Compound & Symmetry & System & Functional & Remark & Result \\
\hline
Co2Hf3Si4 & C2/m & neutral Co vacancy, 27-atom cell & OFR2 & - & density of states within about 0.4 eV of the Fermi level 0.519 states/eV per atom \\
SnSb2Te4 & No. 166 & selenium substituting for tin, 1 in 4 & B3LYP & - & calculated gap between filled and empty levels 0.000 eV \\
dihafnium silicide & No. 140 & rhodium substituting for silicon, 1 in 8 & r2SCAN & - & lattice constant a 6.540 Å; lattice constant c 5.229 Å; mean distance from the doped site to its 10 nearest neighbours 2.763 Å; change in volume per atom 0.583 % \\
CsCl-type cobalt monosilicide & No. 221 & gold substituting for cobalt, 6.25% Au & PBEsol+DMFT & - & largest lasting moment of a d shell in the paramagnet 0.258 μB; largest instantaneous moment of a d shell 1.326 μB \\
K2NbRuO6 (potassium niobium ruthenium oxide) & No. 225 & neutral niobium vacancy, 40-atom cell & PBEsol & doubtful & density of states within about 0.4 eV of the Fermi level 0.352 states/eV per atom \\
YSc4AlN6 (yttrium scandium aluminum nitride) & No. 12 & (100) slab, 9.5 Å film & HSE06 & - & electron affinity 2.2 eV \\
TlFeS2 & C2/m & neutral Fe vacancy, 32-atom cell & PBEsol+DMFT & - & largest lasting moment of a d shell in the paramagnet 2.551 μB; largest instantaneous moment of a d shell 2.838 μB \\
Li4CuNCl2 & No. 71 & (100) slab, 7.2 Å film & r2SCAN+D3(BJ) & - & electron affinity 2.7 eV \\
Pt-Au-Ag compound Pt2AuAg3 & No. 164 & - & PBEsol & - & bulk modulus 181 GPa \\
Ge7Si5C2 & R3m & - & MACE-MPA-0 (machine-learned potential) & - & shear modulus (Hill average) 37.59 GPa; Young's modulus (Hill average) 97.66 GPa; elastic constant C11 127.2 GPa; elastic constant C12 52.73 GPa; elastic constant C13 50.87 GPa; elastic constant C33 170.5 GPa \\
Fe-Pt-Ni compound Fe4Pt3Ni & No. 123 & (110) slab, 5.6 Å film & SOGGA & - & calculated band gap 0.0 eV \\
SnGeSi2O8 & No. 81 & hydrogen substituting for oxygen (next to 1 Si), 1 in 16 & HSE06 & doubtful: it includes the strain energy of another functional's geometry & substitution energy 4.4 eV \\
cobalt(III) selenide & No. 167 & - & SevenNet-0 (machine-learned potential) & - & bulk modulus 104 GPa \\
Zr2IrPtCu2Al2 & No. 115 & - & r2SCAN+rVV10 & - & density of states within about 0.4 eV of the Fermi level 0.464 states/eV per atom \\
Cs2Cd2OSe2 & C2/m & - & EV93 & - & calculated band gap 2.1 eV \\
Y2Pd3RhGe4 (yttrium palladium rhodium germanide) & No. 115 & neutral palladium antisite on the germanium site (site 2 of 3), 40-atom cell, from the pure elements & r2SCAN & - & defect formation energy -0.3 eV \\